First-principles data

orthorhombic Ag1 Cu1 Mg2 Ni2 Y4 in Amm2, orthorhombic was studied in PBEsol, where its mean distance from Cu to its 9 nearest neighbours equals 2.929 Å.